Compound	Symmetry	System	Theory	Remark	Surface energy [J/m2]	experiment
MgZnSe2	R3m	(11-20) surface, 6.1 Å film	PBEsol+D3(BJ)	doubtful: it includes the strain energy of another functional's geometry	0.7	-
PbSiGe2(1 0 0) surface	Pmn2_1	4.2 Å thick layer	PET-OMAD-S (machine-learned potential)	-	0.7	-
SiO2(1 0 0) surface	P2_1	13.1 Å thick layer	PBEsol	doubtful: it includes the strain energy of another functional's geometry	1.8	SiO2 (amorphous): mean surface energy = 0.259 J/m² (296 K, heat of solution)
ε-Ag3Sn	Pmmn	(100) surface, 9.5 Å film	PET-MAD-S 1.6 (machine-learned potential)	-	0.7	-
HgCdSSe(11-20) surface	R3m	8.5 Å thick layer	PBEsol	-	0.3	-
LiSbTe2(10-10) surface	P-3m1	11.1 Å thick layer	PBEsol	-	0.4	-
Pb4TeSSe2(1 1 0) surface	P4mm	6.1 Å thick layer	PET-MAD-S 1.6 (machine-learned potential)	-	0.1	-
Nb3TaAsP3(0 1 0) surface	Cm	6.7 Å thick layer	PET-MAD-S 1.6 (machine-learned potential)	-	2.6	-
ZnMgPI(11-20) surface	P3m1	8.5 Å thick layer	r2SCAN	doubtful: it includes the strain energy of another functional's geometry	0.3	-
Co2SrAs2(1 0 1) surface	I4/mmm	7.4 Å thick layer	r2SCAN	doubtful: it includes the strain energy of another functional's geometry	1.0	-
α-CaH2(1 0 0) surface	-	5.9 Å thick layer	PET-OMat-S+D3(BJ) (machine-learned potential)	-	0.8	-
W2MoSi6	I4/mmm	(110) surface, 6.8 Å film	r2SCAN	doubtful: it includes the strain energy of another functional's geometry	2.4	-
PtPdGe2	Pmc21	(010) surface, 12.3 Å film	PBEsol	-	1.9	-
NbC(1 1 0) surface	F-43m	8.5 Å thick layer	MACE-MPA-0 (machine-learned potential)	-	1.8	NbC (Fm-3m): mean surface energy = 2.35 J/m²
CuPt-type In0.5Ga0.5As(11-20) surface	-	4.2 Å thick layer	PBE	-	0.4	-
OsMnVZr(1 1 0) surface	F-43m	4.4 Å thick layer	SevenNet-0 (machine-learned potential)	-	1.5	-